Simulation summary

HSE06 ΔSCF on r²SCAN+rVV10 geometries gives a surface O atom (bonded to 2 Hf, and to C of the adsorbate; level with the adsorbate-free surface's top heavy atom) beside intact adsorbed HCOOH on bare monoclinic HfO2(-111) (coverage 0.76 per nm²) (remark: its lab check passed, but had no case like this; at best metastable, as a reacted form is lower) an E_B(O 1s) (adsorbate-free surface E_vac = 0, calibrated to one experimental line) of 536.69 eV and a XPS chemical shift of O 1s from the substrate component of 1.21 eV.
B2GP-PLYP-D3(BJ)//ωB97X-D3(BJ) gives the gas-phase dissociative electron attachment e⁻ + Mo(O)H → MoO + H⁻ (remark: not checked against measurements) a 0 K thermochemical threshold energy of 2.42 eV.
HSE06 gives an N vacancy near the interface of Al2O3 on Al0.25Ga0.75N(0001) (6.1 Å into the Al0.25Ga0.75N from interface 2, the N face, (000-1), of Al0.25Ga0.75N against Al2O3, at a site bonded to 1 Al + 3 Ga) (remark: one site in one model; this method missed its lab check) a Hubbard U of the defect level, U_eff, with q = +2 as the middle charge state of -0.06 eV, a Hubbard U of the defect level, U_eff, with q = +1 as the middle charge state of 2.79 eV and a Hubbard U of the defect level, U_eff, with q = 0 as the middle charge state of 0.21 eV.
PBEsol predicts that B at the Σ5 (210)[001] symmetric tilt grain boundary in bcc Mo (1.13 solute atoms per nm²) (remark: the same calculation in r2SCAN missed its lab check) has a lowest segregation energy E_seg,min with respect to the most stable solute site in bulk Mo (negative if bound) of -3.24 eV.
RPBE-D3//r²SCAN+rVV10 gives atomic O/GaN(10-10), clean surface (1.01 adsorbates per nm²) (remark: not checked against measurements) an electronic adsorption energy ΔE_ads, exothermic negative of -3.18 eV and an adsorption energy using one-half the total energy of free O2 as the zero of -0.29 eV.
HSE06 on r²SCAN geometries predicts that a Zn atom (bonded to 4 O at 1.88 to 1.98 Å) in InGaZnO4 in a low-density amorphous state at 5.24 g/cm³ (defect-free, melt-quenched sample 4) (remark: such values missed their lab check; a learned potential made the glass) has an electric quadrupole interaction constant C_Q(⁶⁷Zn) of 19.8 MHz.
CCSD(T)//ωB97X-D3(BJ) gives the gas-phase dissociative electron attachment e⁻ + MgMeCl → MgCl + CH3⁻ (remark: not checked against measurements) a 0 K thermochemical threshold energy of 2.69 eV.
PBEsol on rescaled r²SCAN geometries gives I bound to the Cu vacancy in copper dialuminide [I4/mcm] (remark: not checked against measurements; the small cell strains the interstitial, raising its energy) a log₁₀(N_vac/N_host) for a trapped I fraction of 0.5 at T = 100 °C of -31.1, a log₁₀(N_vac/N_host) for a trapped I fraction of 0.5 at T = 400 °C of -17.6 and a log₁₀(N_vac/N_host) for a trapped I fraction of 0.5 at T = 800 °C of -11.3.
r²SCAN+rVV10 gives wurtzite GaN with Zn on 4.17% of the cation sites and Sn on 4.17% of the cation sites (stress-free, one quasi-random Ga44Zn2Sn2N48 cell) a Bader charge of Ga (average) of 1.67 e, a Bader charge of Zn (average) of 1.11 e, a Bader charge of Sn (average) of 2.05 e and a Bader charge of N (average) of -1.66 e.
HSE06 on r²SCAN+rVV10 geometries predicts that polar orthorhombic HfO2 (space group 29) with cation-site Mg at 9.38% and compensating O vacancies on 4.69% of the O sublattice (zero pressure, one Hf29Mg3O61 SQS) (remark: not checked against measurements) has a calculated VBM–CBM gap (counting any defect levels) of 5.25 eV.
HSE06 on r²SCAN+rVV10 geometries gives polar orthorhombic ZrO2 (space group 29) with cation-site Be at 3.12% and compensating O vacancies on 1.56% of the O sublattice (zero stress, single Zr31BeO63 SQS cell, homogeneous polarization switching with polar and spacer layers interchanged) a calculated VBM–CBM gap (at the transition state) of 5.55 eV.
r2SCAN gives Ba-doped monoclinic ZrO2 (P21/c) with Ba on 9.38% of cation sites and charge-compensating vacancies on 4.69% of O sites (zero pressure, one Zr29Ba3O61 SQS) (remark: not checked against measurements) a shortest lattice parameter of the pseudocubic cell of 5.181 Å, a second-longest pseudocubic lattice parameter of 5.303 Å and a longest edge of the pseudocubic cell of 5.371 Å.
rev-vdW-DF2 gives the RuH(PF3)3_ads → RuH(PF3)2_ads + PF3_ads step on the Ru/Si-terminated surface of CsCl-type RuSi(110) (remark: this method missed its lab check) a reaction barrier measured from the adsorbed reactant of 0.85 eV.
RPBE on rescaled PBEsol geometries predicts that a freestanding 0.98-nm-diameter nanowire oriented along the [110] direction of platinum [Fm-3m] (14 atoms per unit cell) (remark: this method missed its lab check on elements' work functions) has a work function of 5.35 eV.
r2SCAN predicts that an O atom (bonded to 4 In; 2.85 Å from the defect) at an O vacancy (charge 0; the missing O was bonded to 2 In and 1 Ga; nearest metals Ga at 1.8 Å, In at 2.1 Å, In at 2.6 Å, In at 3.1 Å and In at 3.2 Å) in amorphous In-Ga-Zn oxide (In:Ga:Zn = 10:1:1) (remark: not checked against measurements; a learned potential made the glass; it may ionize in a larger cell; with the core hole its sign may differ) has an initial-state O 1s core-level binding energy shift relative to the O average in the defect-free film of 0.14 eV and an initial-state O 1s core-level binding energy shift relative to the same atom in the defect-free structure of 0.12 eV.
r2SCAN predicts that Ag-doped Σ3 (112)[1-10] symmetric tilt grain boundary of fcc Cu (most energetically favourable site, 1 impurity atom per 0.63 nm²) has a minimum Ag-Cu distance from the solute of 2.54 Å, a net atomic charge of the Ag solute (Bader) of -0.11 e and a Voronoi volume of the Ag solute of 13.4 Å^3.
r²SCAN ΔSCF on HSE06 geometries predicts that a C atom (bonded to 4 Si at 1.88 Å; 6.4 Å into the 4H-SiC from the interface at the Si face (0001) of 4H-SiC) in a stack of 4H-SiC/SiO2 heterostructure formed on the polar faces (model no. 3) (remark: atoms' shifts narrowly missed their lab check; one small model of the interface) has a ΔBE(C 1s) vs. the 4H-SiC interior mean of -0.02 eV.
r²SCAN-D4//ωB97X-D3(BJ) predicts that the gas-phase ion-pair formation e⁻ + ZnEt(OSiMe3) → ZnEt⁺ + OSiMe3⁻ + e⁻ (remark: not checked against measurements) has a 0 K thermochemical threshold energy of 8.69 eV.
LAK on r²SCAN geometries predicts that a Zn atom (bonded to 4 O; 3.05 Å from the defect) at interstitial H (charge -1; as H on metal; nearest metals Zn at 1.7 Å, In at 2.0 Å, Ga at 2.5 Å, Zn at 3.0 Å and In at 3.1 Å) in amorphous mixed oxide of indium, gallium and zinc in the atomic proportions 4:2:3 (remark: such values missed their lab check; a learned potential made the glass; usually not the lowest form at this charge; includes a lasting rearrangement of the glass) has an electric quadrupole interaction constant C_Q(⁶⁷Zn) of -21.5 MHz.
DD-PBE0 on HSE06 geometries gives Nb_i in diamond cubic silicon (charge +1, spin 1, about C3v symmetry, nucleus: Si with 4 Si at 2.33 to 2.44 Å and 1 Nb at 2.49 Å, 2.49 Å from the atom with the most spin, mean of 3 alike) (remark: sensitive to the k-mesh; the isotropic part lacks core polarization) a ²⁹Si Fermi contact term of 7.54 MHz and an axial component b of the ²⁹Si hyperfine tensor (A∥ = a + 2b) of 0.83 MHz.
harmonic transition-state theory on rev-vdW-DF2 gives the reaction Ru(C2H5)Cp(CO)2* + O* → Ru(C2H4)Cp(CO)2* + OH* on Ru(0001) precovered with 5.0 O per nm² (1.59 nm² cell) (remark: this method missed its lab check on clean surfaces' barriers; may be too fast, as any rise to the separated fragments isn't counted) a log10 of the forward rate coefficient in s⁻¹ per surface site at 200 °C, for unit coverages of the reactants of -3.1, a log10 of the forward rate coefficient in s⁻¹ per surface site at 300 °C, for unit coverages of the reactants of -0.5 and a log10 of the forward rate coefficient in s⁻¹ per surface site at 400 °C, for unit coverages of the reactants of 1.4.
HSE06 on r²SCAN geometries predicts that an H atom (neighbours In at 1.95 Å (which has 6 O), In at 2.13 Å (5 O); nearest O at 2.51 and 2.93 Å) at an O vacancy holding two H (charge 0; as two H on metals; the missing O was bonded to 1 In and 2 Ga; nearest metals Ga at 1.9 Å, Ga at 2.0 Å, In at 2.2 Å, In at 3.2 Å and Ga at 3.2 Å) in amorphous ternary oxide containing indium and gallium in a mole ratio of 1 to 1 (remark: such values missed their lab check, which had only other elements; a learned potential made the glass) has a NQCC C_Q for ²H of 0.029 MHz and an EFG asymmetry parameter η of 0.74.
ωB97M(2)//PBE0-D3(BJ) predicts that the gas-phase reaction PMe2(NHMe) → PMe2 + NHMe (remark: not checked against measurements) has an enthalpy of bond dissociation at 298 K of 322.7 kJ mol⁻¹.
B3LYP-D4/C-PCM predicts that rupture of the Si–Ge linkage of SiH2(GeH3)-GeH3 (a molecular model of SiGe) on attack by HF together with HCl in water (with 3 extra waters treated explicitly, 1 mol L⁻¹ preassembled etchant, direct pathway involving no adduct) (remark: this method missed its lab check; ωB97M-V's barriers for Ge and SiGe are far above those from measured etch rates) has a free energy difference at 25 °C between the two points that fix the ωB97M-V barrier (upper minus lower) of 135.3 kJ mol⁻¹.